When a parallel-plate capacitor of wurtzite-type Al0.67Sc0.33N(0001) with both Pt(111) plates grounded (8 cation planes thick, ordered alloy with zigzag chains of the rarer cation, at -1% biaxial strain, fcc Pt strained to fit the film, abrupt single-domain model, at the interface that the polarization points away from) is calculated with r2SCAN+rVV10 (remark: not checked against measurements), the areal density of contacts from the film's N to the electrode's Pt is 11.1 per nm², the shortest length of contacts from the film's N to the electrode's Pt is 2.08 Å, the mean length of contacts from the film's N to the electrode's Pt is 2.11 Å, the areal density of contacts from the film's Sc to the electrode's Pt is 14.8 per nm², the shortest length of contacts from the film's Sc to the electrode's Pt is 2.65 Å and the mean length of contacts from the film's Sc to the electrode's Pt is 3.28 Å.